Computed values

At the r2SCAN on r2SCAN+rVV10 geometries level, a surface Cu atom (bonded to 9 Cu, and to Br of the adsorbate; level with the adsorbate-free surface's top heavy atom; one of 3 alike) beside adsorbed atomic Br on clean Cu(111) (adsorbed at a surface density of 1.14 × 10¹⁴ per cm²) shows a ground-state Bader charge of Cu of 0.10 e and a q$_{Bader}$(Cu) with the core hole (hole charge included) of 0.60 e.
According to DD-RSH-CAM, Rh incorporated on the Si sublattice (Rh$_{Si}$) in 4H-silicon carbide (P6$_{3}$mc, #186) (Wyckoff 2b site, 4-fold coordinated by C, mean neighbour distance 1.89 Å) has a shortest Rh–C bond length, q = +1 of 1.95 Å, a Rh off-site displacement, q = +1 of 0.02 Å, a shortest Rh–C bond length, q = 0 of 1.98 Å, a Rh off-site displacement, q = 0 of 0.02 Å, a shortest Rh–C bond length, q = -1 of 2.00 Å and a Rh off-site displacement, q = -1 of 0.02 Å.
At the r2SCAN meta-GGA level, an O atom (bonded to 2 In and 2 Zn; 3.34 Å from the defect) at interstitial H (charge -1; as H on metal; nearest metals Zn at 1.8 Å, In at 1.9 Å, Zn at 3.0 Å, Zn at 3.1 Å and In at 3.2 Å) in amorphous In-Ga-Zn oxide (In:Ga:Zn = 4:2:3) (remark: not checked against measurements; a learned potential made the glass; usually not the lowest form at this charge; without the cell's charged background, about 0.2 eV higher per unit of positive charge; with the core hole its sign may differ) shows an O 1s BE shift (initial state only) vs. mean O BE of the defect-free film of -0.16 eV and a change in the atom's initial-state O 1s binding energy on introducing the defect of -0.08 eV.
According to ωB97M-V//ωB97X-D3(BJ), the gas-phase dipolar dissociation e⁻ + MoCl(CO)$_{5}$ → MoCl(CO)$_{4}$⁻ + CO⁺ + e⁻ (remark: not checked against measurements; far from the other functionals) has a thermodynamic threshold (T = 0 K) of 12.04 eV.
According to HSE06-D3(BJ)//r2SCAN+rVV10, the etch step CF3I(g) → CF2 (on 1 N) + F (on 1 Si) + I (on 1 Si) (CF3I breaking its C-I bond) on unpassivated β-Si$_{3}$N$_{4}$ (0001) surface (simulation cell of 1.50 nm²) (remark: not checked against measurements; the surface is metastable, as it has a lower form) has an activation energy E$_{a}$ with respect to the adsorbed reactant state of 1.74 eV, an E$_{TS}$ (relative to separated reactants) of 0.42 eV and a backward activation energy E$_{a}$,b of 5.58 eV.
According to PBE0-D3(BJ)/SMD//B3LYP-D4 with 12 explicit outer waters, the aqueous equilibrium [WO(OH)3(H2O)2] + Cl⁻ + H⁺ ⇌ [WOCl(OH)2(H2O)2] + H2O (remark: not checked against measurements, and ωB97M-V/SMD's mean absolute error on binding constants is 1.8 log units) has a log K$_{eq}$ at 25 °C of -0.5.
At the HSE06 ΔSCF on r2SCAN geometries level, C incorporated on the O sublattice neighboring a H interstitial defect (C$_{O}$–H$_{i}$) in alpha-aluminum oxide (charge +1, atom: Al with 5 O at 1.83 to 2.01 Å, 1 H at 1.89 Å and 1 C at 2.10 Å, 1.9 Å from the defect) (remark: such values missed their lab check, which had only other elements) shows an Al 2p XPS chemical shift relative to the defect-free host of 0.14 eV.
According to scalar-relativistic CCSD(T), a pair of neutral Cl and Re atoms in vacuum (CM-frame energies, classical scattering off the repulsive wall of the lowest electronic state found) (remark: not checked against measurements) has a MTCS at 100 eV of 4.10 Å², a MTCS at 300 eV of 2.57 Å², a MTCS at 1000 eV of 1.38 Å² and a MTCS at 3000 eV of 0.712 Å².
At the PBE0-D3(BJ)//ωB97X-D3(BJ) level, gaseous TiClI (name: chloroiodotitanium) (remark: not checked against measurements; a ground state's spin is unsure) shows an AEA of 1.53 eV.
At the DFT (PBEsol) level, a perovskite (CaTiO$_{3}$)_8 cell with 1 O missing and Mg occupying 1 of the Ti positions (most stable of the configurations tested, unstressed, P1 space group) (remark: not checked against measurements) shows a lowest zone-center optical phonon frequency of the 39-atom cell without LO-TO splitting of 52 1/cm and a frequency of the highest zone-center optical mode (39 atoms per cell, no LO/TO splitting) of 870 1/cm.
At the r2SCAN ΔSCF on HSE06 geometries level, a Si atom (bonded to 4 O at 1.58 to 1.74 Å; 2.3 Å from the defect's centre; 3.3 Å into the amorphous SiO2 from the interface) at interstitial H (charge +1; 4.3 Å into the amorphous SiO2 from the interface) in a stack of SiO$_{2}$/Si(110) (remark: atoms' shifts narrowly missed their lab check; one small model of the interface; the frozen core made Si's shifts 12% too large in test molecules) shows a Si 2p binding energy shift with respect to the same atom without the defect of 1.55 eV.
According to ωB97X-D3(BJ), gaseous FeH⁻ (quintet, anion of: iron monohydride) has a zero-point energy of 0.084 eV and an ω$_{harm}$ of 1361 1/cm.